1. Al2 As1 P1 (Cm), (010) slab, film thickness 9.9 Å: PBE+D3 (remark: doubtful: it includes the strain energy of another functional's geometry) surface energy σ 1.0 J/m^2
2. CoTiO3 (R-3), (0001) surface, 14.0 Å film: PBE surface energy σ 0.7 J/m^2
3. tantalum niobium silicide (Ta2NbSi6) (C222), (001) slab, film thickness 6.6 Å: r²SCAN (remark: doubtful: it includes the strain energy of another functional's geometry) surface energy σ 2.5 J/m^2
4. Cu1 Ni1 Se1 Te1 (R3m), (11-20) slab, film thickness 7.3 Å: PBEsol surface energy σ 0.3 J/m^2
5. As2 Ga5 Sb3 (R3m), (11-20) slab, film thickness 4.3 Å: PET-OMAD-S (machine-learned potential) surface energy σ 0.5 J/m^2
6. TiIn (P4/mmm), (110) surface, 4.2 Å film: PBEsol surface energy σ 1.4 J/m^2
7. cobalt nickel silicide (CoNi2Si6) (P-3m1), (10-10) slab, film thickness 6.6 Å: PBE surface energy σ 1.6 J/m^2
8. B1 NaCl, (001) slab, film thickness 8.4 Å: PBE surface energy σ 0.1 J/m^2 [experiment: surface energy = 0.3 J/m² ((001) face, extrapolated to 0 K, cleavage or contact angle)]
9. Al2 As3 B1 (P3m1), (11-20) slab, film thickness 3.8 Å: PBE surface energy σ 0.4 J/m^2
10. pyrite PdSe2, (010) slab, film thickness 12.5 Å: PBE (remark: doubtful: it includes the strain energy of another functional's geometry) surface energy σ 0.1 J/m^2
11. cubic BAs, (110) slab, film thickness 13.5 Å: LAK (remark: doubtful: it includes the strain energy of another functional's geometry) surface energy σ 1.6 J/m^2
12. rock-salt AgCl, (001) slab, film thickness 5.4 Å: PBEsol surface energy σ 0.2 J/m^2
13. As1 Ga1 In1 P1 (Cm), (010) slab, film thickness 10.2 Å: PBEsol surface energy σ 0.7 J/m^2
14. PbCdTe2 (R-3m), (11-20) surface, 4.5 Å film: r²SCAN+rVV10 surface energy σ 0.3 J/m^2
15. gallium aluminum nitride (GaAlN2) (P3m1), (11-20) slab, film thickness 4.7 Å: PBE+D3(BJ) (remark: doubtful: it includes the strain energy of another functional's geometry) surface energy σ 2.5 J/m^2
16. intermetallic Li2Sn5 (P4/mbm), (100) slab, film thickness 10.2 Å: r²SCAN (remark: doubtful: it includes the strain energy of another functional's geometry) surface energy σ 0.5 J/m^2
17. rock-salt SrSe (Fm-3m), (110) surface, 6.6 Å film: PBEsol surface energy σ 0.8 J/m^2
18. β-Y2Si2O7, (110) slab, film thickness 16.3 Å: SevenNet-0 (machine-learned potential) surface energy σ 1.0 J/m^2
19. B1 MgO, (001) slab, film thickness 8.5 Å: LDA (remark: doubtful: it includes the strain energy of another functional's geometry) surface energy σ 1.2 J/m^2 [experiment: surface energy = 1.2 J/m² (rock-salt, (001) face)]
20. WC-type MoP, (11-20) slab, film thickness 8.1 Å: PBE surface energy σ 2.4 J/m^2
21. L21 MgNi2Sn, (110) slab, film thickness 8.7 Å: revPBE (remark: doubtful: it includes the strain energy of another functional's geometry) surface energy σ 0.9 J/m^2
22. Al1 B2 N2 P1 (Imm2), (100) slab, film thickness 3.8 Å: PBE+D3 (remark: doubtful: it includes the strain energy of another functional's geometry) surface energy σ 2.3 J/m^2
23. hafnium titanium oxide (Hf3TiO8) (Immm), (001) slab, film thickness 10.0 Å: LDA+U (remark: doubtful: it includes the strain energy of another functional's geometry) surface energy σ 1.3 J/m^2
24. platinum palladium fluoride (PtPdF8) (C2), (100) slab, film thickness 13.5 Å: PET-MAD-S 1.6 (machine-learned potential) surface energy σ 0.6 J/m^2